Calculated properties

## TbZnSbO (No. 129)
r2SCAN meta-GGA results
density: 7.68 g/cm³
energy above competing phases: 6 meV/atom

## La<sub>10</sub>Sn<sub>4</sub>O<sub>3</sub> (No. 139)
DFT (PBEsol) results
density: 7.09 g/cm³
energy above competing phases: 27 meV/atom
states at Fermi level: 0.89 per eV per atom

## CaAlO(BO3) (Ccc2)
r2SCAN meta-GGA results
density: 2.61 g/cm³
energy above competing phases: 10 meV/atom
cohesive energy: 6.46 eV/atom

## Y<sub>3</sub>Ge<sub>6</sub>N<sub>11</sub> (No. 100)
r2SCAN meta-GGA results
density: 5.29 g/cm³
energy above competing phases: 34 meV/atom
cohesive energy: 5.08 eV/atom

## CsCl-type MgPd
r2SCAN meta-GGA results
density: 6.91 g/cm³
energy above competing phases: -78 meV/atom
cohesive energy: 3.62 eV/atom
states at Fermi level: 0.399 per eV per atom

## Ni3Sn (P63/mmc)
r2SCAN meta-GGA results
density: 9.77 g/cm³
energy above competing phases: 8 meV/atom
cohesive energy: 4.43 eV/atom
states at Fermi level: 0.51 per eV per atom

## Pb<sub>2</sub>YSbO<sub>6</sub> (No. 225)
r2SCAN meta-GGA results
density: 8.28 g/cm³
energy above competing phases: 66 meV/atom
cohesive energy: 4.95 eV/atom

## Mg<sub>16</sub>InAl<sub>12</sub> (No. 217)
r2SCAN meta-GGA results
density: 2.39 g/cm³
energy above competing phases: 30 meV/atom
cohesive energy: 2.52 eV/atom
states at Fermi level: 0.31 per eV per atom

## B2 PdAl
r2SCAN meta-GGA results
density: 7.80 g/cm³
energy above competing phases: 35 meV/atom
cohesive energy: 4.74 eV/atom
states at Fermi level: 0.30 per eV per atom
experiment: density = 7.812 g/cm³ (cubic, phase stable above 1128 K, X-ray)

## ZnSnAsP (No. 9)
r²SCAN+rVV10 results
density: 5.10 g/cm³
energy above competing phases: 2 meV/atom
cohesive energy: 3.19 eV/atom

## AuTlSb (No. 33)
r2SCAN meta-GGA results
density: 10.80 g/cm³
energy above competing phases: -14 meV/atom
cohesive energy: 2.80 eV/atom
states at Fermi level: 0.17 per eV per atom

## Al<sub>3</sub>O<sub>3</sub>(PO<sub>4</sub>) (No. 160)
r2SCAN meta-GGA results
density: 3.34 g/cm³
energy above competing phases: 18 meV/atom
cohesive energy: 6.14 eV/atom

## Th<sub>2</sub>C (No. 227)
r2SCAN meta-GGA results
density: 10.53 g/cm³
energy above competing phases: 51 meV/atom
cohesive energy: 6.75 eV/atom
states at Fermi level: 0.84 per eV per atom

## Y<sub>4</sub>TeS<sub>5</sub> (No. 12)
r2SCAN meta-GGA results
density: 3.86 g/cm³
energy above competing phases: 125 meV/atom
cohesive energy: 5.52 eV/atom

## NiTeO<sub>4</sub> (No. 13)
r²SCAN+U results
density: 6.39 g/cm³
energy above competing phases: 7 meV/atom

## hexagonal tungsten monocarbide
r2SCAN meta-GGA results
density: 15.61 g/cm³
energy above competing phases: -172 meV/atom
cohesive energy: 7.97 eV/atom
states at Fermi level: 0.14 per eV per atom
experiment: density = 15.7 g/cm³ (α, hexagonal, 293 K), cohesive energy = 8.31 eV per atom (hexagonal, atomization energy from thermochemical data at 298 K)

## ilmenite-type manganese metastannate (No. 148)
r²SCAN+U results
density: 6.08 g/cm³
energy above competing phases: 1 meV/atom

## Ti3Nb3Sn2 (R32), no spin
r2SCAN meta-GGA results
density: 7.50 g/cm³
cohesive energy: 5.26 eV/atom
states at Fermi level: 1.462 per eV per atom

## Sr10MnRu4O20 (I4/m)
r2SCAN meta-GGA results
density: 5.72 g/cm³
energy above competing phases: 4 meV/atom
cohesive energy: 5.38 eV/atom

## Ti2NbBi (P42/mmc)
r2SCAN meta-GGA results
density: 8.74 g/cm³
energy above competing phases: 77 meV/atom
cohesive energy: 4.63 eV/atom
states at Fermi level: 0.75 per eV per atom

## copper germanium telluride (No. 44)
r2SCAN meta-GGA results
density: 5.96 g/cm³
energy above competing phases: 12 meV/atom
states at Fermi level: 0.16 per eV per atom
experiment: Cu2GeTe3 (phase not stated): density = 5.92 g/cm³

## CaInO(BO3) (Pnma)
r2SCAN meta-GGA results
density: 4.52 g/cm³
energy above competing phases: -10 meV/atom
cohesive energy: 5.79 eV/atom

## MgRhIn<sub>4</sub> (No. 140)
r2SCAN meta-GGA results
density: 7.50 g/cm³
energy above competing phases: 10 meV/atom
cohesive energy: 3.09 eV/atom
states at Fermi level: 0.43 per eV per atom

## FeCo<sub>3</sub> (No. 221)
r2SCAN meta-GGA results
density: 8.73 g/cm³
energy above competing phases: 97 meV/atom
cohesive energy: 4.72 eV/atom
states at Fermi level: 0.54 per eV per atom

## bismuth orthotantalate (No. 2)
r2SCAN meta-GGA results
density: 9.22 g/cm³
energy above competing phases: 8 meV/atom
cohesive energy: 5.99 eV/atom
experiment: BiTaO4 (phase not stated): density = 9.149 g/cm³ (from XRD lattice parameters)

## Ba<sub>2</sub>CdS<sub>3</sub> (No. 62)
r²SCAN+rVV10 results
density: 4.80 g/cm³
energy above competing phases: -28 meV/atom
cohesive energy: 4.44 eV/atom

## silver tantalate (No. 221)
r2SCAN meta-GGA results
density: 9.02 g/cm³
energy above competing phases: 17 meV/atom
cohesive energy: 6.08 eV/atom
experiment: AgTaO3 (perovskite type): density = 9.244 g/cm³ (X-ray cell volume)

## Cd<sub>3</sub>BeS<sub>4</sub> (No. 31)
r2SCAN meta-GGA results
density: 4.47 g/cm³
energy above competing phases: 23 meV/atom
cohesive energy: 3.23 eV/atom

## Hf<sub>6</sub>NiSb<sub>2</sub> (No. 189)
r2SCAN meta-GGA results
density: 12.36 g/cm³
energy above competing phases: -67 meV/atom
cohesive energy: 5.87 eV/atom
states at Fermi level: 0.54 per eV per atom

## Bi<sub>2</sub>HgO<sub>4</sub> (No. 12)
r2SCAN meta-GGA results
density: 9.51 g/cm³
energy above competing phases: 10 meV/atom
cohesive energy: 3.36 eV/atom

## La<sub>4</sub>Ga<sub>2</sub>O<sub>9</sub> cuspidine
r2SCAN meta-GGA results
density: 5.68 g/cm³
energy above competing phases: -4 meV/atom
cohesive energy: 6.35 eV/atom

## Pb<sub>3</sub>CrO<sub>6</sub> (No. 36)
r2SCAN meta-GGA results
density: 7.37 g/cm³
energy above competing phases: 20 meV/atom
cohesive energy: 4.46 eV/atom